Computed values

According to r²SCAN, GaAl4N5 (gallium aluminum nitride) (space group R3m) (at 4 GPa) (remark: doubtful: the differences between the cells may be largely numerical noise or rounding) has a lowest ω_opt(Γ) (< 0 if imaginary) of 114.2 cm-1. At the GGA-PBEsol level, NaCrTiS4 (sodium chromium titanium sulfide) (space group Cm) (remark: without LO-TO splitting) shows a highest-frequency Γ mode without LO–TO splitting of 399 cm-1. According to r²SCAN, MgWS4 (magnesium tungsten sulfide) (space group P2/c) (-1.5% biaxial strain in the (100) plane) has a largest W–ligand distance in the first coordination shell of 2.557 Å and a strain component in the direction normal to (100) of 1.626 %. At the WC level, wurtzite MgTe shows a lowest ω_opt(Γ) (< 0 if imaginary) of 35.90 cm-1. According to r²SCAN, TaRh (space group P4/nmm) has a mean atomic volume of 16.0 A^3/atom. According to GFN1-xTB (tight binding), laitakarite (Bi4Se2S) has a single-crystal elastic constant C44 of 61.00 GPa and a polycrystalline Poisson's ratio ν (Hill average) of 0.320. According to PET-MAD-S 1.6 (machine-learned potential), RbGaPH (space group P3m1) has a Hill-averaged shear modulus GH of 26.65 GPa, a Hill Young's modulus EH of 65.75 GPa, a single-crystal elastic constant C11 of 97.91 GPa, a single-crystal elastic constant C12 of 23.68 GPa, a single-crystal elastic constant C13 of 23.74 GPa and a single-crystal elastic constant C33 of 50.05 GPa. According to HSE, InScGaAl2N5 (space group Cm) has a calculated E_gap of 3.17 eV. According to GGA-PBEsol, Ta5ZrCN2 (space group P3m1) has a lowest ω_opt(Γ) (< 0 if imaginary) of 57.78 cm-1, a basal-plane resistivity due to electron-phonon scattering at 300 K of 23.43 micro-ohm cm, an e-ph resistivity at 300 K (I ∥ c) of 15.00 micro-ohm cm, a total EPC strength λ of 0.388 and an electronic MFP λe (T = 300 K) of 8.611 nm. At the GGA-PBEsol level, CsRbLi4F6 (cesium rubidium lithium fluoride) (space group Cmmm) shows a conduction-band effective mass of 0.55 m0. According to GGA-PBEsol, intermetallic Zr2Au2GaAl (space group P-6m2) has a formation energy of -0.64 eV/atom. According to r²SCAN, intermetallic Zr2AgZn (space group Pmm2) has a calculated E_gap of 0.00 eV. At the r²SCAN level, AgInSb2 (silver indium antimonide) (space group Pmm2) shows a theoretical density of 7.915 g/cm^3, an average nearest-neighbor distance of 3.097 Å, an a-axis length of 3.220 Å, a cell length b of 3.501 Å, a length of lattice vector c of 8.676 Å and a Sb-site bond distance averaged over the first neighbor shell of 3.409 Å. At the HSE level, CuCdGaS3 (copper cadmium gallium sulfide) (space group Cm) (-1.5% biaxial strain in the (001) plane) shows a mean atomic volume of 20.7 A^3/atom. At the GGA-PBEsol level, LiNbOsSi (lithium niobium osmium silicide) (space group F-43m) shows a Hill-averaged shear modulus GH of 99.25 GPa, a Hill Young's modulus EH of 256.7 GPa, a single-crystal elastic constant C11 of 288.3 GPa, a single-crystal elastic constant C12 of 166.5 GPa, a single-crystal elastic constant C44 of 137.7 GPa and a polycrystalline Poisson's ratio ν (Hill average) of 0.293. According to r2SCAN+rVV10, BaSrRh2Co2As4 (space group C222) has a mean atomic volume of 19.5 A^3/atom.